Crystal; Space group; Case; experiment; Method; Remark; Result
Ba2Mg6PbSi2 (barium magnesium lead silicide); Cm, monoclinic; -; -; v2-sregTM; -; DOS within ~0.4 eV of EF 0.384 states/eV per atom
Be2SbN3; Cmc2_1, orthorhombic; -; -; DD-RSH-CAM; -; computed energy band gap 3.67 eV
Ta5AgIn4; P4/mmm; at 4 GPa; -; r²SCAN; -; atomic volume 18.5 A^3/atom
BAl3P2As2; Cmm2, orthorhombic; -; -; GGA-PBEsol; -; "harmonic average of the effective mass of holes over crystal directions 0.344 m0; G_Hill 52.81 GPa; Young's modulus (Voigt–Reuss–Hill average) 132.8 GPa; Poisson's ratio from the Hill-averaged bulk and shear moduli 0.258; Vickers hardness (empirical model) 7.974 GPa"
PtCuF4; Immm; -; -; GGA-PBEsol; without LO-TO splitting; maximum zone-center phonon frequency (no LO-TO splitting) 576 cm⁻¹
Rh4Sb4SeS3; R3, rhombohedral; -; -; SCAN0; -; computed energy band gap 2.35 eV
La4CuO7 (lanthanum copper oxide); C2/m, monoclinic; +0.8% uniaxial strain along [100]; -; GGA-PBEsol; -; "DOS within ~0.4 eV of EF 0.064 states/eV per atom; ΔE vs. the undeformed cell 0.376 meV atom⁻¹; uniaxial normal stress (compression negative) 1.074 GPa"
BeZn2SSe2; Imm2; -; -; GGA-PBEsol; -; total (electronic + ionic) dielectric constant 9.3
Pd3Ta2S8 (palladium tantalum sulfide); P-3m1, trigonal; -; -; PET-OMat-S+D3(BJ) (machine-learned potential); -; "G_Hill 7.63 GPa; Young's modulus (Voigt–Reuss–Hill average) 20.44 GPa; single-crystal elastic constant C11 32.21 GPa; single-crystal elastic constant C12 13.58 GPa; single-crystal elastic constant C13 17.92 GPa; single-crystal elastic constant C33 27.37 GPa"
Co-Zn-Al-Sn compound Co2Zn2AlSn; Amm2, orthorhombic; -; -; r²SCAN; -; atomic volume 15.6 A^3/atom
CdS; I-4m2; on the lattice of MnS; unstrained CdS (P63mc): shear modulus 15 GPa, Young's modulus 42 GPa; PET-OMat-S (machine-learned potential); doubtful; "G_Hill 10.55 GPa; Young's modulus (Voigt–Reuss–Hill average) 30.58 GPa; single-crystal elastic constant C11 119.4 GPa; single-crystal elastic constant C12 84.69 GPa; single-crystal elastic constant C13 97.09 GPa; single-crystal elastic constant C33 106.6 GPa"
Mo4S7Te; P3m1, trigonal; -; -; GFN1-xTB (tight binding); doubtful: it relaxed to a cell whose proportions differ from the given one's by over 8%; B0 57 GPa